Computed values

When Al1 Mo8 in I4/mmm is calculated with PET-OMat-S (machine-learned potential), the C44 is 93.72 GPa, the ν_H is 0.312, the longitudinal acoustic velocity (polycrystalline average) is 6.194 km s⁻¹, the transverse wave speed c_T in a polycrystalline solid is 3.239 km s⁻¹ and the elastic Debye temperature θ_D is 431.3 K. When Co2In3 in P-3m1 is calculated with DFT (r2SCAN) (remark: doubtful), the C44 is 53.53 GPa, the ν_H is 0.260, the longitudinal acoustic velocity (polycrystalline average) is 4.438 km s⁻¹, the transverse wave speed c_T in a polycrystalline solid is 2.528 km s⁻¹ and the elastic Debye temperature θ_D is 319.8 K. We ran MACE-MPA-0 (machine-learned potential) on B3 Ga4 Sb7 in R3 and found that its C44 is 24.82 GPa, its ν_H is 0.306, its empirical-model Hv is 4.236 GPa, its longitudinal acoustic velocity (polycrystalline average) is 4.199 km s⁻¹, its transverse wave speed c_T in a polycrystalline solid is 2.221 km s⁻¹ and its elastic Debye temperature θ_D is 255.3 K. When Ag5 O4 S1 Sb1 in P4/nmm is calculated with SevenNet-l3i5 (machine-learned potential), the C44 is 1.61 GPa and the ν_H is 0.444. When TaB2 (P6/mmm) is measured, the Debye temperature is 452 K (calorimetric, low temperature, acoustic modes only convention, low-temperature heat capacity). We ran PET-OMat-S (machine-learned potential) on AlB2-type TaB₂ in P6/mmm and found that its C44 is 223.7 GPa, its ν_H is 0.221, its longitudinal acoustic velocity (polycrystalline average) is 6.781 km s⁻¹, its transverse wave speed c_T in a polycrystalline solid is 4.058 km s⁻¹ and its elastic Debye temperature θ_D is 637.7 K. We ran PET-OMat-S (machine-learned potential) on Mn1 Pd9 Ta2 in P4/mmm and found that its C44 is 95.28 GPa, its ν_H is 0.306, its longitudinal acoustic velocity (polycrystalline average) is 4.774 km s⁻¹, its transverse wave speed c_T in a polycrystalline solid is 2.526 km s⁻¹ and its elastic Debye temperature θ_D is 337.2 K. We ran PET-OMat-S (machine-learned potential) on Cl6 Mn1 Na2 Zn1 in R3 and found that its C44 is 9.04 GPa, its ν_H is 0.367, its longitudinal acoustic velocity (polycrystalline average) is 4.058 km s⁻¹, its transverse wave speed c_T in a polycrystalline solid is 1.859 km s⁻¹ and its elastic Debye temperature θ_D is 219.8 K. We ran Stillinger-Weber (force field) on Cd2 Hg2 Se1 Te3 in P3m1 and found that its C44 is 16.46 GPa, its ν_H is 0.320, its longitudinal acoustic velocity (polycrystalline average) is 3.140 km s⁻¹, its transverse wave speed c_T in a polycrystalline solid is 1.616 km s⁻¹ and its elastic Debye temperature θ_D is 169.1 K. When Al4 Cu3 Ir1 in P4/mmm is calculated with MACE-MPA-0 (machine-learned potential), the C44 is 83.25 GPa and the ν_H is 0.372. When Au6 Mg1 Ta1 in P4/mmm is calculated with SevenNet-0 (machine-learned potential), the C44 is 16.38 GPa and the ν_H is 0.436. When Co4 Fe1 in R3̄m is calculated with MACE-MPA-0 (machine-learned potential), the C44 is 49.56 GPa, the ν_H is 0.334, the longitudinal acoustic velocity (polycrystalline average) is 5.232 km s⁻¹, the transverse wave speed c_T in a polycrystalline solid is 2.614 km s⁻¹ and the elastic Debye temperature θ_D is 390.3 K. We ran PET-MAD-S 1.6 (machine-learned potential) on Ba1 Cd1 Ga2 Zn1 in I4̄m2 and found that its C44 is 38.05 GPa, its ν_H is 0.256, its longitudinal acoustic velocity (polycrystalline average) is 3.633 km s⁻¹, its transverse wave speed c_T in a polycrystalline solid is 2.080 km s⁻¹ and its elastic Debye temperature θ_D is 240.4 K.